Calculated properties

Ba15 Eu1 Ni16 O32 (space group Pm, monoclinic) was studied in r²SCAN+U (remark: the magnetic order is undecided), where its maximum local moment m_max equals 6.66 μB, its volume magnetization μ0M equals 0.08 T and its magnetic energy difference ΔE = E_other − EFM (lowest-energy other order) equals 0.0 meV per magnetic atom.
Within hybrid DFT (HSE06), Rb3Mg3CH3Br8 (space group Ama2) is found to have a calculated lowest direct bandgap of 4.56 eV and a bandgap calculated with spin–orbit coupling (SOC) of 4.54 eV.
Within DFT (r2SCAN), Mg1 N4 Si2 Zn1 (space group Pc, monoclinic) is found to have a net spin moment of 0.00 μ_B/atom.
Within DFT (r2SCAN), LuTiO3 (space group Cc) is found to have a bulk modulus B0 of 170 GPa.
Ga1 Nb7 O12 (space group P-1, triclinic) was studied in DFT (r2SCAN), where its bulk modulus B0 equals 157 GPa.
Within DFT (r2SCAN), the (10-13) Ca5 O15 V4 surface (space group P321, trigonal) is found to have an ionization potential (IP) of 7.24 eV.
the (001) Bi2 Co1 Ni2 S2 surface (space group C2/m, monoclinic) was studied in PET-MAD, on structures that it relaxed and DFT didn't (remark: on (001), next to Co), where its dissociative adsorption barrier of gas-phase H2 (MLIP, on MLIP-relaxed structures) equals 1.12 eV, its transition-state energy for H2 dissociation (MLIP energies and geometries) equals 1.12 eV and its E_ads(dissociated H2, adjacent fragments, MLIP//MLIP) equals 1.10 eV.
CoSbS3 (space group R-3) was studied in DFT (r2SCAN), where its formation energy equals -0.32 eV/atom.
BiMgNbO6 (space group P-421m) was studied in hybrid DFT (HSE06), where its calculated lowest direct bandgap equals 1.82 eV and its bandgap calculated with spin–orbit coupling (SOC) equals 1.86 eV.
Within DFT (r2SCAN), Al3 Be1 C4 Pa1 (space group Cm, monoclinic) is found to have a net spin moment of 0.00 μ_B/atom.
the (110) Cd1 S4 Tb2 surface (space group Pnma, orthorhombic) was studied in DFT (r2SCAN), where its E_surf equals 0.71 J/m2.
Within r²SCAN+rVV10, the (40-1) S2 Sr3 Te1 surface (space group C2/m, monoclinic) is found to have an E_surf of 0.65 J/m2.